Simulation summary

Formula; Method; Remark; Result
Imm2 Cu2GeTe3(010) on P63/mmc Ru2B3(10-10); r²SCAN+rVV10; -; "work of separation per unit area 1.55 J/m²; minimum atom–atom distance between film and substrate 2.07 Å; CPD -0.45 eV"
h-YInO3 (11-20)/orthorhombic SrGd2O4 (100) junction; r²SCAN+rVV10; -; "work of separation per unit area 2.29 J/m²; minimum atom–atom distance between film and substrate 2.09 Å; dipole-induced potential shift at the interface 1.26 eV"
cubic FeCo (110)/B2 ErMg (100) junction; r²SCAN+rVV10; -; "work of separation per unit area 3.22 J/m²; minimum atom–atom distance between film and substrate 2.53 Å; CPD 1.87 eV"
Nb (110)/Ga2O3 (100) (β-gallia type); r²SCAN+rVV10; this method failed its lab check; "interface separation energy 1.95 J/m²; W_ad (capped at 2γ_metal) 1.95 J/m²; contact angle (CA) 102 °"